* C (space group Fd-3m), S on C's site, charge +1, spin 1/2, about C3v symmetry, nucleus: C with 4 C at 1.53 to 1.55 Å, 3.9 Å from the atom with the most spin, mean of 6 alike: DD-PBE0 on HSE06 geometries A_iso(¹³C) 7.29 MHz, anisotropic ¹³C HFC A_aniso (A∥ = A_iso + 2A_aniso) 0.53 MHz, Voronoi atomic spin population ρ 0.005 electrons